LDA gives TiSi3O8 (space group R-3m) (ε_biax = -2.25% in the (11-20) plane) a computed smallest valence-to-conduction band gap at the same k-point of 4.402 eV.
PET-MAD-S 1.6 (machine-learned potential) gives AuInO3 (space group C2/c) (ε_biax = -2% in the (010) plane) a mean atomic volume of 13.0 Å³/atom.
rSCAN gives AlB2-type yttrium diboride (-1.5% uniaxial strain parallel to [1-100]) a density of states within about 0.2 eV of the Fermi energy of 0.289 states/eV per atom, a ⟨vF⟩ of 6.562 10⁵ m/s, an elastic strain energy of 3.209 meV atom⁻¹ and a uniaxial stress (tension positive) of -5.614 GPa.
r²SCAN gives SnSi11 (space group C222) a computed E_gap of 0.00 eV.
PBE gives a freestanding sheet of ordered In0.75Ga0.25Se (+2% equibiaxial in-plane strain) (remark: doubtful) an ionization potential (IP) of 5.80 eV.
PBE+D3(BJ) gives ordered HfS0.5Se0.5Te (space group P3m1) (P3m1-type order, 30% pairs of dissimilar atoms) a mean atomic volume of 25.7 Å³/atom.
MS2 gives zinc-blende aluminium arsenide (space group F-43m) (at a pressure of 3 GPa) a CBM effective mass of 0.31 m0. In the lab, AlAs (F-43m) at ambient pressure shows an electron mass of 0.71 m_e (low temperature).
GFN1-xTB (tight binding) gives ordered Ga0.75Al0.25As (space group P3m1) (-1.5% uniaxial strain parallel to [0001]) a mean atomic volume of 23.2 Å³/atom.
rSCAN predicts that a freestanding sheet of HfPtS4 (+1% equibiaxial in-plane strain) has an ionization potential (IP) of 6.59 eV.
r²SCAN gives Ni6In2BiSb (space group Pmm2) (-0.5% biaxial strain in the (100) plane) a mean atomic volume of 15.7 Å³/atom.
PBEsol gives ordered Li2MgSi0.5Ge0.5O4 (space group Pm) a CBM effective mass of 0.47 m0.
PBE gives zinc-blende ZnO (ε_biax = -1% in the (111) plane) an elastic strain energy of 2.342 meV atom⁻¹ and a mean in-plane normal stress in the tension-positive convention of -2.301 GPa.
GFN1-xTB (tight binding) predicts that 3R-MoSSe (space group R3m) (+2% uniaxial strain parallel to [11-20]) has a softest optical mode frequency at q = 0 (negative if unstable) of 163.6 cm-1.
LDA gives ordered AlAs0.125P0.125Sb0.75 (space group Amm2) (strained +5.4% in shear between [001] and [100]) a computed E_gap of 0.67 eV.
PBEsol+D3(BJ)-ATM predicts that otavite (cadmium(II) carbonate) has a computed smallest valence-to-conduction band gap at the same k-point of 3.775 eV.
rev-vdW-DF2 predicts that Hf7NbC4 (space group R3m) has a density of states within about 0.4 eV of the Fermi energy of 0.418 states/eV per atom.